DFT results

r2SCAN+rVV10 run on free-standing (001) slab of polar orthorhombic (Pca21) HfO₂ with 6 cation layers, polar axis c, 1×2 cell, with 2 × (OH⁻ added on the positive face and H⁺ added on the negative face), doped with 1 Al for Hf and 1 F for O per 52 Å² cell, dopants in the middle layers (remark: not checked against measurements) finished: minimum Al–F distance = 1.95 Å, change in bond vectors far from the dopant atoms (mean) = 0.03 Å